Simulation summary

HSE gives Zn-site Ag adjacent to Zn-site Li in wurtzite zinc oxide (charge 0, spin 1, about Cs symmetry, nucleus: Zn with 4 O at 1.96 to 1.98 Å, 3.28 Å from the atom with the most spin, mean of 2 alike) (remark: the isotropic part lacks core polarization) an a$_{iso}$(⁶⁷Zn) of -6.39 MHz and a ⁶⁷Zn anisotropic hyperfine constant b (A∥ = a + 2b) of -0.65 MHz.
DD-PBE0 on HSE06 geometries gives O-site N adjacent to Ga-site Zn in monoclinic gallium oxide (charge +3, spin 1/2, on the Ga site with 4 O at a mean 1.84 Å and the O site with 3 Ga at a mean 1.91 Å, about Cs symmetry, nucleus: Zn with 3 O at 1.85 to 1.92 Å, part of the defect, 2.35 Å from the atom with the most spin) (remark: the isotropic part lacks core polarization) an a$_{iso}$(⁶⁷Zn) of -7.05 MHz and a ⁶⁷Zn anisotropic hyperfine constant b (A∥ = a + 2b) of 2.70 MHz.